formula & symmetry & system & method & remark & result \\
\hline
zinc-blende GaSb & F-43m & Be on Ga's site next to a vacancy of Sb, in its lowest form at each charge & HSE & not checked against measurements & transition level above valence band (+2/0) 0.11 eV; pressure coefficient of the transition level's height above the valence band (+2/0) -131 meV/GPa; pressure coefficient of the transition level's depth below the conduction band (+2/0) 284 meV/GPa \\
reaction SiN(CH3)2* + H* → HN(CH3)2* + Si* on Sc/Si-terminated ScSi(010) (axes c < a < b) & - & - & RPBE//rev-vdW-DF2 & a lower path, on which other bonds change too, may exist & activation barrier from the separately adsorbed reactants 1.91 eV \\
a-In-Zn-O (cation ratio In:Zn = 2:1) & - & O atom (bonded to 4 In; 3.12 Å from the defect) at an O vacancy holding one H (charge +1; as H on metal; the missing O was bonded to 3 In and 1 Zn; nearest metals Zn at 2.0 Å, In at 2.1 Å, In at 2.2 Å, In at 2.8 Å and In at 3.5 Å) & r²SCAN & not checked against measurements; a learned potential made the glass; without the cell's charged background, about 0.2 eV higher per unit of positive charge; with the core hole its sign may differ & initial-state O 1s binding-energy shift (relative to its element's mean in the defect-free film) 0.26 eV; initial-state O 1s binding-energy shift (relative to the same atom without the defect) -0.04 eV \\
a-In-Ga-O (cation ratio In:Ga = 2:1) & - & O atom (neighbours Ga at 1.99 Å (which has 4 O), In at 2.16 Å (5 O), In at 2.20 Å (5 O), In at 2.28 Å (4 O); 3.99 Å from the defect) at an O vacancy (charge 0; the missing O was bonded to 3 In; nearest metals In at 1.7 Å, In at 2.0 Å, In at 2.2 Å, In at 3.2 Å and In at 3.3 Å) & LAK with a full core hole on r²SCAN geometries & such values missed their lab check; a learned potential made the glass & shift of the onset of the O K-edge absorption (relative to the same atom without the defect) 0.60 eV; shift of the centroid of the O K-edge absorption (relative to the same atom without the defect) -0.02 eV \\
the reaction SiH2I2* → SiH2I* + I* on Si-terminated CoSi2(111) precovered with 4.0 (Cp) per nm² & - & 1.49 nm² cell & rev-vdW-DF2 & this method missed its lab check on clean surfaces' barriers; the layer has a lower arrangement that the search missed; a lower path may have been missed; no saddle, and the path may rise further & energy of the proposed path's top above the adsorbed reactant 1.35 eV; energy of the proposed path's top relative to the gas-phase reactant 0.80 eV \\
a-InGaZnO (In:Ga:Zn = 1:2:1) & - & O atom (bonded to 2 In and 1 Ga at 1.87 to 2.17 Å), quenched sample no. 7, free of defects & r²SCAN with semicore states & such values missed their lab check; a learned potential made the glass & quadrupole coupling C_Q of ¹⁷O 5.96 MHz \\
hydroxylated bixbyite Y2O3(111), with 3.1 bridging OH per nm² & - & S atom (in CH3O3S; bonded to 3 O and C) of the adsorbed product of the step OH* + MeSO3H → O3SMe* + H2O, coverage 0.52 per nm² & HSE06 ΔSCF on r²SCAN+rVV10 geometries & not checked against measurements; the product may have lower forms & core-level S 2p3/2 binding-energy shift (relative to S bonded to 3 O and C in gaseous MeSO3H) -1.67 eV \\
Mo(110) (clean surface) & - & F atom (bonded to C, and to Mo of the surface) of intact adsorbed CH3F, adsorption density 0.89 nm⁻² & r²SCAN+rVV10 & - & bond length F-C 1.42 Å; bond length F-Mo (to the surface) 2.37 Å; height above the adsorbate-free surface's top heavy atom 2.4 Å \\
amorphous Al$_{2}$O$_{3}$ on an amorphous InGaZn$_{4}$O$_{7}$ substrate & - & O atom (bonded to 2 Zn at 1.89 to 1.96 Å and 1 In at 2.01 Å; 4.7 Å from the defect's centre; 6.3 Å into the amorphous InGaZn4O7 from the interface) at N on O's site with added H (charge 0; 6.8 Å into the amorphous InGaZn4O7 from the interface) in a stack & HSE06 ΔSCF & atoms' shifts narrowly missed their lab check; one small model of the interface; includes a wider rearrangement of the stack & core-level O 1s binding-energy shift (relative to the mean line inside the amorphous InGaZn4O7 without the defect) -0.54 eV \\
Mo_Al at the Σ5 (310)[001] STGB in L1₂ Al$_{3}$Sc & - & solute swapped for an Al atom 0.9 Å from the plane of the boundary, one per 1.06 nm² of boundary area & r²SCAN & not checked against measurements & segregation energy from a substitutional site in bulk Al3Sc (negative if bound) -1.57 eV \\
alpha-cristobalite SiO$_{2}$ (101) surface carrying 4.9 × 10¹⁴ single silanols/cm² & - & band of the bend of CH bonded to two C and Ir (mixed with the rock of CH2 bonded to two C; the 7th highest in wavenumber of 8 such; one mode per cell) at the reacting site after the step O-H* + Ir(EtCp)(cod) → O-Ir(cod)* + EtCpH (cod = 1,5-cyclooctadiene), computational cell 1.6 nm² in area & GGA-PBEsol & not checked against measurements; another conformer than in r2SCAN+rVV10; the product may have lower forms & infrared intensity (per cell, field normal to the surface) 1.9 km/mol \\
InAl$_{3}$As$_{4}$ & No. 215 & substitutional oxygen on the arsenic site, alloy with an ordered atomic arrangement & HSE & this method missed its lab check & highest stable charge 1 e; lowest stable charge -1 e \\